Calculations on a Σ11(113) grain boundary in Co with P for its roomy atom with r²SCAN (VASP, grain ang: 14, mesh ang: 42, relaxed ang: 9) yield a segregation energy per defect of -0.19 eV.
Calculations on a (10-12) grain boundary in Ru with C in hole 1 with PET-MAD (a learned potential) yield a segregation energy per defect of -0.12 eV, a boundary energy of 0.63 J/m² and an excess volume of 0.391 Å.
Calculations on a Σ27(115) grain boundary in Co with B for its tight atom with r²SCAN (VASP, grain ang: 13.5, mesh ang: 32, relaxed ang: 9) yield a segregation energy per defect of -1.55 eV.
Calculations on the O-doped Mo Σ5(210) GB (tight-site substitution) with r²SCAN (our DFT code, on a learned potential's structure, mesh ang: 32) yield a segregation energy per defect of -2.95 eV.
With r2SCAN, we obtain for a Σ27(115) grain boundary in Cu with S for its roomy atom, in a 2-fold cell a segregation energy per defect of -0.64 eV, a boundary energy of 0.5 J/m² and an excess volume of 0.811 Å.
Calculations on a Σ = 13 (510) molybdenum grain boundary with C in place of the tightly packed Mo atom with r²SCAN (our DFT code, on a learned potential's structure, grain ang: 16, mesh ang: 45, relaxed ang: 11) yield a segregation energy per defect of -1.42 eV and a boundary energy of 1.05 J/m².
With PET-MAD (a learned potential), we obtain for a (10-13) grain boundary in Ru with S in hole 1 and S for its roomy atom a segregation energy per defect of -0.75 eV and an excess volume of 1.25 Å.
With r2SCAN, we obtain for a Σ11(113) grain boundary in Rh with C in hole 1 a segregation energy per defect of -0.0900 eV, a boundary energy of 0.38 J/m², an excess volume of 0.526 Å and a specific resistance of 0.424 fΩ m².
With r²SCAN (our DFT code, on a learned potential's structure, coarse mesh), we obtain for the Cu Σ5(100) twist boundary with V_Cu at the loose site a segregation energy per defect of -0.739 eV and a boundary energy of 1.109 J/m².
Calculations on a (10-15) grain boundary in Ru (structure 2) with a vacancy at the tight site with r2SCAN yield a segregation energy per defect of -1.51 eV, a boundary energy of 2.508 J/m² and an excess volume of 0.396 Å.
Calculations on a Σ7(123) grain boundary in Rh with O at interstitial site 2 with r²SCAN (our DFT code, on a learned potential's structure, coarse mesh) yield a segregation energy per defect of -0.84 eV.
With r²SCAN (our DFT code, on a learned potential's structure, mesh ang: 32), we obtain for the Ru (10-11) GB with interstitial O (site 3, 2× supercell) a segregation energy per defect of -0.27 eV.
Calculations on a Σ5 twist (100) grain boundary in Cu with S in hole 3 and C for its roomy atom and its tight atom taken out with r²SCAN (VASP, on a learned potential's structure, cutoff ev: 450, mesh ang: 32) yield a segregation energy per defect of -0.37 eV.
Calculations on the O-doped Cu Σ5(210) grain boundary (interstitial site 2, 2× cell) with HSE06 (our DFT code, on a learned potential's structure, coarse mesh) yield a segregation energy per defect of -0.98 eV and a boundary energy of 0.31 J/m².
With r²SCAN (VASP, on a learned potential's structure, cutoff ev: 450, mesh ang: 32, semicore: True), we obtain for a Σ13(510) grain boundary in Mo with its tight atom taken out a segregation energy per defect of -2.96 eV and a boundary energy of 2.02 J/m².
Calculations on a Σ11(332) molybdenum grain boundary containing an interstitial sulfur impurity at site 2 with r2SCAN yield a segregation energy per defect of -2.44 eV, a boundary energy of 0.27 J/m², an excess volume of 0.677 Å and a specific resistance of 1.213 fΩ m².